Computed values

According to DFT (PBEsol), CsTaTeO6 (P312) (remark: without LO-TO splitting) has a highest optical phonon frequency at Γ of 718 1/cm.

At the hybrid DFT (HSE06) level, Zr2VB4 (Immm) (+1.2% biaxial strain in the (001) plane) shows a volume of 11.0 Å^3/atom.

At the hybrid DFT (HSE06) level, Ti2V3CN4 (P-6m2) shows a mean density of states in a window of roughly ±0.2 eV centred on E_F of 0.198 states/eV per atom, a spin polarization near the Fermi level of 54.79 % and a maximum spin magnetic moment on a single atom of 0.398 μ_B.

According to PET-OMat-S (machine-learned potential), BeZn₂S₃ (Imm2) has a volume of 18.1 Å^3/atom.

According to DFT (PBEsol), Ruddlesden–Popper Cs₂PbCl₂I₂ has a formation energy from the elements of -1.53 eV per atom.

At the DD-RSH-CAM+SOC level, Ba₂BeN₂ (I4/mmm) shows a calculated E_gap of 2.04 eV.

At the hybrid DFT (HSE06) level, Sr2PtH4 (I4/mmm) (-1% biaxial strain in the (001) plane) shows a lowest zone-centre optic mode frequency (negative when imaginary) of 83.76 1/cm.

According to DFT (PBEsol), Sr₃Sc₂O₆ (I4/mmm) ((001) in-plane biaxial strain of -1.2%) has a calculated E_gap of 2.53 eV.

According to PET-OMAD-S (machine-learned potential), Mg₂Zn₃Se₅ (I4̄m2) has an elastic stiffness coefficient c44 of 26.99 GPa, an isotropic Poisson ratio (VRH) of 0.333, a speed of sound (longitudinal, polycrystalline) of 4.298 km s⁻¹, a transverse elastic wave velocity in the polycrystal of 2.152 km s⁻¹ and a Debye temperature from elastic constants of 249.8 K.

According to PET-OMat-S (machine-learned potential), KHClI (Pm) has a volume of 39.0 Å^3/atom.

According to DFT (r2SCAN), ZrHf₂Ru₃ (P4/mmm) (in the ZrTi₂Ru₃ lattice) has an average nearest-neighbor distance of 2.710 Å and a mean Hf-site bond distance (CN = 8) of 2.709 Å.

At the DFT (r2SCAN) level, MgHg3SeTe2S (Pm) (on the lattice of MgCd3SeTe2S) (remark: without LO-TO splitting) shows a highest optical phonon frequency at Γ of 347 1/cm.